{"compound": "GeSi5Ti2V", "space_group": "No. 107", "system": "cell parameters taken from VW2GeSi5", "method": "DFT-PBEsol", "electronic density of states near the Fermi level (within about 0.2 eV) [states/eV per atom]": 0.650}